Formula & Symmetry & Theory & Result \\
\hline
LaNiZn & P$\bar{6}$2m & r2SCAN meta-GGA & plasma energy ħω_p (r2SCAN) 3.62 eV; r2SCAN resistivity of a square wire of width 8 nm at 300 K 58.1 uOhm cm; Ziman resistivity ρ$_e$-ph at T = 77 K (r²SCAN) 15.34 uOhm cm; phonon-limited temperature coefficient of resistivity α (r2SCAN, 300 K) 0.343 % per K; τ$_{Drude}$ (300 K, r2SCAN) 5.1 fs; ρ$_{max}$/ρ$_{min}$ over crystal directions 1.78 \\
TiWAl$_6$ & P4/mmm & r2SCAN meta-GGA & plasma energy ħω_p (r2SCAN) 2.15 eV; r2SCAN resistivity of a square wire of width 8 nm at 300 K 79.4 uOhm cm; Ziman resistivity ρ$_e$-ph at T = 77 K (r²SCAN) 3.71 uOhm cm; phonon-limited temperature coefficient of resistivity α (r2SCAN, 300 K) 0.41 % per K; τ$_{Drude}$ (300 K, r2SCAN) 27.6 fs; ρ$_{max}$/ρ$_{min}$ over crystal directions 1.03 \\
Ti2H & Pn-3m & r2SCAN meta-GGA & plasma energy ħω_p (r2SCAN) 3.90 eV; r2SCAN resistivity of a square wire of width 8 nm at 300 K 48.5 uOhm cm; Ziman resistivity ρ$_e$-ph at T = 77 K (r²SCAN) 5.44 uOhm cm; phonon-limited temperature coefficient of resistivity α (r2SCAN, 300 K) 0.37 % per K; τ$_{Drude}$ (300 K, r2SCAN) 8.0 fs; resistivity anisotropy ρ$_{max}$/ρ$_{min}$ (r2SCAN) 1 \\
rocksalt LaS & - & r2SCAN meta-GGA & plasma energy ħω_p (r2SCAN) 5.82 eV; r2SCAN resistivity of a square wire of width 8 nm at 300 K 29.2 uOhm cm; ρ$_{ph}$(77 K) from Ziman's resistivity formula 3.03 uOhm cm; phonon-limited temperature coefficient of resistivity α (r2SCAN, 300 K) 0.36 % per K; τ$_{Drude}$ (300 K, r2SCAN) 8.4 fs; resistivity anisotropy ρ$_{max}$/ρ$_{min}$ (r2SCAN) 1 \\
Sc$_3$GaN & Pm$\bar{3}$m & r2SCAN meta-GGA & plasma energy ħω_p (r2SCAN) 3.11 eV; r2SCAN resistivity of a square wire of width 8 nm at 300 K 49.6 uOhm cm; Ziman resistivity ρ$_e$-ph at T = 77 K (r²SCAN) 1.86 uOhm cm; phonon-limited temperature coefficient of resistivity α (r2SCAN, 300 K) 0.42 % per K; Drude scattering time τ at 300 K 23.0 fs; resistivity anisotropy ρ$_{max}$/ρ$_{min}$ (r2SCAN) 1 \\
YbAuSi & Imm2 & r2SCAN meta-GGA & plasma energy ħω_p (r2SCAN) 3.18 eV; r2SCAN resistivity of a square wire of width 8 nm at 300 K 36.1 uOhm cm; ρ$_{ph}$(77 K) from Ziman's resistivity formula 3.65 uOhm cm; phonon-limited temperature coefficient of resistivity α (r2SCAN, 300 K) 0.365 % per K; τ$_{Drude}$ (300 K, r2SCAN) 21.8 fs; resistivity anisotropy ρ$_{max}$/ρ$_{min}$ (r2SCAN) 1.38 \\
SrRh$_2$P$_2$ & I4/mmm & r2SCAN meta-GGA & plasma energy ħω_p (r2SCAN) 4.34 eV; r2SCAN resistivity of a square wire of width 8 nm at 300 K 46.5 uOhm cm; Ziman resistivity ρ$_e$-ph at T = 77 K (r²SCAN) 5.98 uOhm cm; phonon-limited temperature coefficient of resistivity α (r2SCAN, 300 K) 0.37 % per K; τ$_{Drude}$ (300 K, r2SCAN) 6.8 fs; resistivity anisotropy ρ$_{max}$/ρ$_{min}$ (r2SCAN) 1.28 \\
NiAs-type PtBi & - & r2SCAN meta-GGA & plasma energy ħω_p (r2SCAN) 7.21 eV; r2SCAN resistivity of a square wire of width 8 nm at 300 K 22.0 uOhm cm; Ziman resistivity ρ$_e$-ph at T = 77 K (r²SCAN) 2.60 uOhm cm; phonon-limited temperature coefficient of resistivity α (r2SCAN, 300 K) 0.34 % per K; τ$_{Drude}$ (300 K, r2SCAN) 8.1 fs; resistivity anisotropy ρ$_{max}$/ρ$_{min}$ (r2SCAN) 1.48 \\
Lu$_2$RuZn & Fm$\bar{3}$m & r2SCAN meta-GGA & plasma energy ħω_p (r2SCAN) 5.00 eV; r2SCAN resistivity of a square wire of width 8 nm at 300 K 26.6 uOhm cm; Ziman resistivity ρ$_e$-ph at T = 77 K (r²SCAN) 3.06 uOhm cm; phonon-limited temperature coefficient of resistivity α (r2SCAN, 300 K) 0.349 % per K; τ$_{Drude}$ (300 K, r2SCAN) 12.3 fs; resistivity anisotropy ρ$_{max}$/ρ$_{min}$ (r2SCAN) 1 \\
MgTi$_3$N$_4$ & Cmmm & r2SCAN meta-GGA & plasma energy ħω_p (r2SCAN) 5.11 eV; r2SCAN resistivity of a square wire of width 8 nm at 300 K 37.0 uOhm cm; Ziman resistivity ρ$_e$-ph at T = 77 K (r²SCAN) 2.59 uOhm cm; phonon-limited temperature coefficient of resistivity α (r2SCAN, 300 K) 0.437 % per K; τ$_{Drude}$ (300 K, r2SCAN) 6.4 fs; ρ$_{max}$/ρ$_{min}$ over crystal directions 1.02 \\
YRu$_2$Ge$_2$ & I4/mmm & r2SCAN meta-GGA & plasma energy ħω_p (r2SCAN) 4.32 eV; r2SCAN resistivity of a square wire of width 8 nm at 300 K 24.7 uOhm cm; Ziman resistivity ρ$_e$-ph at T = 77 K (r²SCAN) 3.42 uOhm cm; phonon-limited temperature coefficient of resistivity α (r2SCAN, 300 K) 0.36 % per K; τ$_{Drude}$ (300 K, r2SCAN) 12.9 fs; ρ$_{max}$/ρ$_{min}$ over crystal directions 1.94 \\
antiperovskite Ni$_3$CdC & - & r2SCAN meta-GGA & plasma energy ħω_p (r2SCAN) 3.54 eV; r2SCAN resistivity of a square wire of width 8 nm at 300 K 115.9 uOhm cm; Ziman resistivity ρ$_e$-ph at T = 77 K (r²SCAN) 18.15 uOhm cm; phonon-limited TCR at 300 K 0.35 % per K; τ$_{Drude}$ (300 K, r2SCAN) 4.2 fs; resistivity anisotropy ρ$_{max}$/ρ$_{min}$ (r2SCAN) 1 \\
KBaIr$_4$Sb$_4$ & Cmmm & r2SCAN meta-GGA & plasma energy ħω_p (r2SCAN) 3.25 eV; r2SCAN resistivity of a square wire of width 8 nm at 300 K 77.9 uOhm cm; Ziman resistivity ρ$_e$-ph at T = 77 K (r²SCAN) 13.68 uOhm cm; phonon-limited temperature coefficient of resistivity α (r2SCAN, 300 K) 0.342 % per K; τ$_{Drude}$ (300 K, r2SCAN) 7.4 fs; resistivity anisotropy ρ$_{max}$/ρ$_{min}$ (r2SCAN) 1.21 \\
Li$_2$AgAl$_2$ & R$\bar{3}$m & r2SCAN meta-GGA & plasma energy ħω_p (r2SCAN) 6.42 eV; r2SCAN resistivity of a square wire of width 8 nm at 300 K 19.7 uOhm cm; Ziman resistivity ρ$_e$-ph at T = 77 K (r²SCAN) 0.63 uOhm cm; phonon-limited temperature coefficient of resistivity α (r2SCAN, 300 K) 0.40 % per K; τ$_{Drude}$ (300 K, r2SCAN) 20.0 fs; ρ$_{max}$/ρ$_{min}$ over crystal directions 1.50 \\
LiPdCu$_4$ & P4/mmm & r2SCAN meta-GGA & plasma energy ħω_p (r2SCAN) 5.97 eV; r2SCAN resistivity of a square wire of width 8 nm at 300 K 12.8 uOhm cm; ρ$_{ph}$(77 K) from Ziman's resistivity formula 0.65 uOhm cm; phonon-limited temperature coefficient of resistivity α (r2SCAN, 300 K) 0.372 % per K; τ$_{Drude}$ (300 K, r2SCAN) 31.0 fs; resistivity anisotropy ρ$_{max}$/ρ$_{min}$ (r2SCAN) 1.51 \\
C15 CaPt2 & Fd-3m & r2SCAN meta-GGA & plasma energy ħω_p (r2SCAN) 4.92 eV; r2SCAN resistivity of a square wire of width 8 nm at 300 K 40.6 uOhm cm; Ziman resistivity ρ$_e$-ph at T = 77 K (r²SCAN) 5.05 uOhm cm; phonon-limited temperature coefficient of resistivity α (r2SCAN, 300 K) 0.35 % per K; τ$_{Drude}$ (300 K, r2SCAN) 8.1 fs; resistivity anisotropy ρ$_{max}$/ρ$_{min}$ (r2SCAN) 1 \\
shandite-type Ni$_3$Sn$_2$S$_2$ & - & r2SCAN meta-GGA & plasma energy ħω_p (r2SCAN) 3.34 eV; r2SCAN resistivity of a square wire of width 8 nm at 300 K 49.8 uOhm cm; Ziman resistivity ρ$_e$-ph at T = 77 K (r²SCAN) 6.24 uOhm cm; phonon-limited temperature coefficient of resistivity α (r2SCAN, 300 K) 0.36 % per K; τ$_{Drude}$ (300 K, r2SCAN) 12.1 fs; resistivity anisotropy ρ$_{max}$/ρ$_{min}$ (r2SCAN) 2.38 \\
L12 LaPb3 & Pm-3m & r2SCAN meta-GGA & plasma energy ħω_p (r2SCAN) 6.64 eV; r2SCAN resistivity of a square wire of width 8 nm at 300 K 37.7 uOhm cm; ρ$_{ph}$(77 K) from Ziman's resistivity formula 5.50 uOhm cm; phonon-limited temperature coefficient of resistivity α (r2SCAN, 300 K) 0.34 % per K; τ$_{Drude}$ (300 K, r2SCAN) 4.7 fs; resistivity anisotropy ρ$_{max}$/ρ$_{min}$ (r2SCAN) 1 \\
Li$_4$RhH$_4$ & I4/m & r2SCAN meta-GGA & plasma energy ħω_p (r2SCAN) 4.03 eV; r2SCAN resistivity of a square wire of width 8 nm at 300 K 21.0 uOhm cm; Ziman resistivity ρ$_e$-ph at T = 77 K (r²SCAN) 1.45 uOhm cm; phonon-limited temperature coefficient of resistivity α (r2SCAN, 300 K) 0.494 % per K; τ$_{Drude}$ (300 K, r2SCAN) 19.1 fs; resistivity anisotropy ρ$_{max}$/ρ$_{min}$ (r2SCAN) 2.26 \\
Mg$_5$In & R32 & r2SCAN meta-GGA & plasma energy ħω_p (r2SCAN) 6.43 eV; r2SCAN resistivity of a square wire of width 8 nm at 300 K 18.4 uOhm cm; Ziman resistivity ρ$_e$-ph at T = 77 K (r²SCAN) 1.42 uOhm cm; phonon-limited temperature coefficient of resistivity α (r2SCAN, 300 K) 0.36 % per K; τ$_{Drude}$ (300 K, r2SCAN) 14.3 fs; ρ$_{max}$/ρ$_{min}$ over crystal directions 1.40 \\